According to scalar-relativistic PBE0, an isolated neutral S–K atom pair (lowest state found, E(AB) − E(A) − E(B)) (remark: not checked against measurements) has a potential energy of interaction with the atoms 1 Å apart of 83.21 eV, a potential energy of interaction with the atoms 1.1 Å apart of 53.05 eV, a potential energy of interaction with the atoms 1.2 Å apart of 34.36 eV, a potential energy of interaction with the atoms 1.3 Å apart of 22.80 eV, a potential energy of interaction with the atoms 1.4 Å apart of 15.59 eV and a potential energy of interaction with the atoms 1.5 Å apart of 10.68 eV. According to scalar-relativistic Hartree-Fock, an isolated pair of neutral C and Ta atoms (lowest electronic state found, relative to the separate atoms) (remark: not checked against measurements) has a potential energy of interaction with the atoms 0.5 Å apart of 668.7 eV, a potential energy of interaction with the atoms 0.6 Å apart of 372.8 eV and a potential energy of interaction with the atoms 0.7 Å apart of 213.9 eV. At the scalar-relativistic LDA level, an isolated pair of neutral Be and Zr atoms (lowest electronic state found, relative to the separate atoms) (remark: not checked against measurements) shows a potential energy of interaction with the atoms 0.35 Å apart of 990.3 eV, a potential energy of interaction with the atoms 0.4 Å apart of 704.7 eV, a potential energy of interaction with the atoms 0.45 Å apart of 510.8 eV, a potential energy of interaction with the atoms 0.5 Å apart of 378.0 eV, a potential energy of interaction with the atoms 0.6 Å apart of 219.5 eV and a potential energy of interaction with the atoms 0.7 Å apart of 134.7 eV. At the scalar-relativistic ωB97M-V level, an isolated pair of neutral Cu and Hg atoms (lowest electronic state found, relative to the separate atoms) (remark: not checked against measurements) shows a potential energy of interaction with the atoms 0.8 Å apart of 482.2 eV, a potential energy of interaction with the atoms 0.9 Å apart of 296.4 eV, a potential energy of interaction with the atoms 1 Å apart of 187.4 eV, a potential energy of interaction with the atoms 1.1 Å apart of 120.4 eV, a potential energy of interaction with the atoms 1.2 Å apart of 77.83 eV and a potential energy of interaction with the atoms 1.3 Å apart of 50.11 eV. At the scalar-relativistic LDA level, an isolated neutral As–Hg atom pair (lowest state found, E(AB) − E(A) − E(B)) (remark: not checked against measurements) shows a potential energy of interaction with the atoms 0.8 Å apart of 566.9 eV, a potential energy of interaction with the atoms 0.9 Å apart of 349.7 eV, a potential energy of interaction with the atoms 1 Å apart of 217.7 eV, a potential energy of interaction with the atoms 1.1 Å apart of 135.6 eV, a potential energy of interaction with the atoms 1.2 Å apart of 85.18 eV and a potential energy of interaction with the atoms 1.3 Å apart of 53.87 eV. According to scalar-relativistic CCSD(T), an isolated neutral Li–Sb atom pair (lowest state found, E(AB) − E(A) − E(B)) (remark: not checked against measurements) has a potential energy of interaction with the atoms 1.4 Å apart of 8.068 eV, a potential energy of interaction with the atoms 1.5 Å apart of 5.806 eV, a potential energy of interaction with the atoms 1.6 Å apart of 4.142 eV, a potential energy of interaction with the atoms 1.8 Å apart of 1.523 eV, a potential energy of interaction with the atoms 2 Å apart of -0.011 eV and a potential energy of interaction with the atoms 2.2 Å apart of -0.930 eV. According to scalar-relativistic MP2, an isolated neutral N–Xe atom pair (lowest state found, E(AB) − E(A) − E(B)) (remark: not checked against measurements) has a potential energy of interaction with the atoms 1.8 Å apart of 2.982 eV, a potential energy of interaction with the atoms 2 Å apart of 2.435 eV, a potential energy of interaction with the atoms 2.2 Å apart of 1.662 eV, a potential energy of interaction with the atoms 2.4 Å apart of 0.920 eV, a potential energy of interaction with the atoms 2.6 Å apart of 0.481 eV and a potential energy of interaction with the atoms 2.8 Å apart of 0.235 eV. According to scalar-relativistic Hartree-Fock, an isolated pair of neutral H and Mn atoms (lowest electronic state found, relative to the separate atoms) (remark: not checked against measurements) has a potential energy of interaction with the atoms 0.6 Å apart of 37.61 eV, a potential energy of interaction with the atoms 0.7 Å apart of 22.89 eV, a potential energy of interaction with the atoms 0.8 Å apart of 14.54 eV, a potential energy of interaction with the atoms 0.9 Å apart of 9.413 eV, a potential energy of interaction with the atoms 1 Å apart of 5.999 eV and a potential energy of interaction with the atoms 1.1 Å apart of 3.569 eV. At the scalar-relativistic Hartree-Fock level, an isolated neutral He–Ca atom pair (lowest state found, E(AB) − E(A) − E(B)) (remark: not checked against measurements) shows a potential energy of interaction with the atoms 1.2 Å apart of 9.685 eV, a potential energy of interaction with the atoms 1.3 Å apart of 6.776 eV, a potential energy of interaction with the atoms 1.4 Å apart of 4.763 eV, a potential energy of interaction with the atoms 1.5 Å apart of 3.390 eV, a potential energy of interaction with the atoms 1.6 Å apart of 2.462 eV and a potential energy of interaction with the atoms 1.8 Å apart of 1.417 eV. At the scalar-relativistic r²SCAN level, an isolated neutral Rh–In atom pair (lowest state found, E(AB) − E(A) − E(B)) (remark: not checked against measurements) shows a potential energy of interaction with the atoms 0.35 Å apart of 8588.3 eV, a potential energy of interaction with the atoms 0.4 Å apart of 5901.5 eV, a potential energy of interaction with the atoms 0.45 Å apart of 4241.1 eV, a potential energy of interaction with the atoms 0.5 Å apart of 3147.2 eV, a potential energy of interaction with the atoms 0.6 Å apart of 1798.3 eV and a potential energy of interaction with the atoms 0.7 Å apart of 1026.4 eV. According to scalar-relativistic r²SCAN, an isolated neutral La–Au atom pair (lowest state found, E(AB) − E(A) − E(B)) (remark: not checked against measurements; r2SCAN's free La atom has a configuration that isn't the lowest in CCSD(T)) has a potential energy of interaction with the atoms 2 Å apart of 0.853 eV, a potential energy of interaction with the atoms 2.2 Å apart of -1.823 eV and a potential energy of interaction with the atoms 2.4 Å apart of -3.061 eV. At the scalar-relativistic CCSD(T) level, an isolated neutral B–K atom pair (lowest state found, E(AB) − E(A) − E(B)) (remark: not checked against measurements) shows a potential energy of interaction with the atoms 1.3 Å apart of 9.243 eV, a potential energy of interaction with the atoms 1.4 Å apart of 6.719 eV, a potential energy of interaction with the atoms 1.5 Å apart of 4.948 eV, a potential energy of interaction with the atoms 1.6 Å apart of 3.608 eV, a potential energy of interaction with the atoms 1.8 Å apart of 1.693 eV and a potential energy of interaction with the atoms 2 Å apart of 0.492 eV. According to scalar-relativistic MP2, an isolated neutral Al–Co atom pair (lowest state found, E(AB) − E(A) − E(B)) (remark: not checked against measurements) has a potential energy of interaction with the atoms 1 Å apart of 52.01 eV and a potential energy of interaction with the atoms 2 Å apart of -1.244 eV. According to scalar-relativistic LDA, an isolated neutral Sb–Pt atom pair (lowest state found, E(AB) − E(A) − E(B)) (remark: not checked against measurements) has a potential energy of interaction with the atoms 0.9 Å apart of 499.5 eV, a potential energy of interaction with the atoms 1 Å apart of 315.2 eV and a potential energy of interaction with the atoms 1.1 Å apart of 201.3 eV. At the scalar-relativistic ωB97M-V level, an isolated neutral B–Xe atom pair (lowest state found, E(AB) − E(A) − E(B)) (remark: not checked against measurements) shows a potential energy of interaction with the atoms 1.6 Å apart of 6.866 eV, a potential energy of interaction with the atoms 1.8 Å apart of 3.415 eV, a potential energy of interaction with the atoms 2 Å apart of 1.777 eV, a potential energy of interaction with the atoms 2.2 Å apart of 0.940 eV, a potential energy of interaction with the atoms 2.4 Å apart of 0.486 eV and a potential energy of interaction with the atoms 2.6 Å apart of 0.234 eV. According to scalar-relativistic Hartree-Fock, an isolated neutral Na–Cr atom pair (lowest state found, E(AB) − E(A) − E(B)) (remark: not checked against measurements) has a potential energy of interaction with the atoms 0.15 Å apart of 9255.2 eV, a potential energy of interaction with the atoms 0.2 Å apart of 5276.6 eV, a potential energy of interaction with the atoms 0.25 Å apart of 3304.3 eV, a potential energy of interaction with the atoms 0.3 Å apart of 2234.9 eV, a potential energy of interaction with the atoms 0.35 Å apart of 1575.7 eV and a potential energy of interaction with the atoms 0.4 Å apart of 1094.9 eV.